orthorhombic HgNa2S2 (space group No. 61) by r²SCAN+rVV10 => magnetic moment 0.0 μB per atom
orthorhombic Ta5V(010) (space group No. 65) by DFT (PBEsol) => surface energy 2.5 J/m²
tetragonal CoRu3Sc4 (space group No. 139) by Meep, on r²SCAN => wire-grid extinction ratio at 193 nm 14.5 dB, wire-grid transmittance at 193 nm 33 %
K2Fe2O(BO3)2 (space group P321) by r²SCAN+U => lowest optical vibration at Γ 38 cm⁻¹
tetragonal CsLiS2Zn(001) (space group No. 119) by r²SCAN+rVV10 (remark: may be polar) => surface energy 1.2 J/m²
tetragonal LuO4Pa (space group No. 123) by r2SCAN meta-GGA => density 10.38 g/cm³, energy above competing phases -126 meV/atom, cohesive energy 7.66 eV/atom
rhombohedral AuLaO2 (space group No. 166) by r2SCAN meta-GGA => density 7.88 g/cm³, energy above competing phases 62 meV/atom, cohesive energy 5.63 eV/atom
orthorhombic AsCa3N(121) by r²SCAN+rVV10 => surface energy 1.1 J/m²
Ba2CuO2I (space group P21/m) by r²SCAN+U+rVV10 => shear modulus 12 GPa, Young's modulus 33 GPa
trirutile-type NiO6Ta2 by r²SCAN with the gap of HSE06, with independent particles => film's extinction coefficient k at 248 nm 0.29, film's refractive index n at 248 nm 2.80
3R-MoTe2 (space group No. 160) by r²SCAN+rVV10 => calculated band gap 0.9 eV; vs experimental value: MoTe2 (P63/mmc): band gap 1.0 eV (indirect, bulk)
monoclinic GaO3Sc (space group No. 12) by DFT (PBEsol) => density 4.61 g/cm³, energy above competing phases 10 meV/atom
orthorhombic B4ScTa (space group No. 71) by r2SCAN meta-GGA => volume 9 Å³ per atom
TaRu2 (space group I4/mmm) by r2SCAN meta-GGA => volume 15 Å³ per atom
orthorhombic Ba4InNbO8(010) (space group No. 65) by r2SCAN meta-GGA => ionization energy 3.6 eV
rhombohedral Pd2Y3(21-31) (space group No. 148) by r²SCAN+rVV10 => work function 3.4 eV
CaZnTeSe (space group R3m) by DD-RSH-CAM with spin-orbit coupling => calculated band gap 2.8 eV
tetragonal BaLi2SiTe4 (space group No. 121) by r2SCAN meta-GGA => density 4.49 g/cm³, energy above competing phases -25 meV/atom, cohesive energy 3.43 eV/atom
rhombohedral CrLu3Mg2S8(01-12) (space group No. 166) by r2SCAN meta-GGA => ionization energy 6.0 eV
tetragonal In2MgTe4 (space group No. 82) by Boltzmann equation in r²SCAN => share of the lattice thermal conductivity that is tunnelling between modes at 300 K by the Boltzmann equation in r2SCAN 1.00 %, ratio of the best direction's lattice thermal conductivity to the worst's at 300 K by the Boltzmann equation in r2SCAN 1.30, lattice thermal conductivity in its worst direction at 300 K by the Boltzmann equation in r2SCAN 2.77 W/(m K), mean width of the phonons, as a share of their frequency, at 300 K by the Boltzmann equation in r2SCAN 1.00 %, mean lattice thermal conductivity in r2SCAN at 300 K 3.1 W/(m K)
tetragonal Al6CuLa (space group No. 123) by r2SCAN meta-GGA => volume 19 Å³ per atom
langasite-type Ga5La3O14Zr by r2SCAN meta-GGA => volume 13 Å³ per atom
InSbTe3 (space group R3m), start: HSE06, carriers: holes by G₀W₀@HSE06, with spin-orbit coupling where it matters, averaged at 300 K, over all directions => mean hole mass by G0W0 0.275 mₑ
NiTi2O5 (space group Cmcm) by Boltzmann equation in r²SCAN+U => share of the lattice thermal conductivity that is tunnelling between modes at 300 K by the Boltzmann equation in r2SCAN+U 7.56 %, mean width of the phonons, as a share of their frequency, at 300 K by the Boltzmann equation in r2SCAN+U 3.04 %
orthorhombic ordered Mg0.8Zn0.2Se (space group No. 36) by HSE06 hybrid DFT => calculated least direct gap 3.30 eV, density 3.60 g/cm³, energy above competing phases 7 meV/atom
rhombohedral ordered Ge0.125Si0.875 (space group No. 166) by G₀W₀@r²SCAN (with r²SCAN's spin-orbit coupling added) => calculated least direct gap by G0W0 with spin-orbit coupling 1.23 eV, calculated excess of the least direct gap over the band gap by G0W0 with spin-orbit coupling 0.00 eV
PtAu (space group R-3m) by the Boltzmann equation for a metal (r²SCAN, scaled by Ziman's formula, with PBEsol's spin-orbit correction) => phonon-limited resistivity at 77 K by Ziman's formula in r2SCAN, with any correction for spin-orbit coupling 1.16 μΩ cm
tetragonal Co4Ge7Zr4 (space group No. 139) by r2SCAN meta-GGA => magnetic moment 0.0 μB per atom
orthorhombic AlSi2Y6 (space group No. 71) by r2SCAN meta-GGA => magnetic moment 0.0 μB per atom
CsHgI3 (space group Pmma) by r²SCAN+rVV10 => formation energy -0.9 eV per atom
hexagonal HfNTiZn (space group No. 186) by r2SCAN meta-GGA => magnetic moment 0.0 μB per atom
orthorhombic La2OSn (space group No. 63), temperature: 300 by Boltzmann equation in r²SCAN => mean width of the phonons, as a share of their frequency, at 300 K by the Boltzmann equation in r2SCAN 2.70 %, share of the lattice thermal conductivity that is tunnelling between modes at 300 K by the Boltzmann equation in r2SCAN 4.00 %